compound	space group	case	method	remark	result	expt.
Pt2CuAl5	Pm	+1.5% biaxial strain in the (010) plane	PET-OMAD-S (machine-learned potential)	-	volume per atom 14.7 Å³ per atom	-
ZrWC2	R-3m	-	r2SCAN	doubtful: it includes the strain energy of another functional's geometry	enthalpy of formation -0.52 eV/atom	-
Ni3SnPbS2	R-3m	-	PBE	-	volume per atom 17.6 Å³ per atom	-
ordered Zr1.5Hf1.5N4	Imm2	-	PBE	-	bulk modulus 209 GPa	-
SrHg2Si2	Imm2	(001) in-plane biaxial strain of -2.4%	PBE	-	longest Si–X distance (X = first-shell neighbor) 2.719 Å; out-of-plane strain normal to (001) 1.594 %	-
wurtzite InP	P63mc	-	PBE	-	arithmetic mean of the Voigt and Reuss shear moduli 30.75 GPa; E_VRH 78.65 GPa; elastic modulus C11 103.9 GPa; elastic modulus C12 42.27 GPa; elastic modulus C13 30.57 GPa	InP (F-43m): shear modulus = 34 GPa, Young's modulus = 89 GPa
NaYF4	R-3m	-	PBE	-	arithmetic mean of the Voigt and Reuss shear moduli 28.59 GPa; E_VRH 71.93 GPa; elastic modulus C11 118.8 GPa; elastic modulus C12 42.91 GPa; elastic modulus C13 23.25 GPa	-
Fe3Co2Ni	P4/mmm	-	AM05	-	enthalpy of formation 0.02 eV/atom	-
La2ScLuO6	P4/mmm	-	PBE	-	enthalpy of formation -3.28 eV/atom	-
ferruccite (NaBF4)	-	-	LDA	doubtful: it includes the strain energy of another functional's geometry	enthalpy of formation -3.18 eV/atom	formation enthalpy = -1844 kJ/mol
Ga5AlP6	P3m1	uniaxial ε_[1-100] = +1%, ε⊥ = 0	GLLB-SC	-	harmonic mean of the directional hole effective masses 0.306 m_e	-
LaYS3	P3m1	-	PBEsol	-	volume per atom 24.0 Å³ per atom	-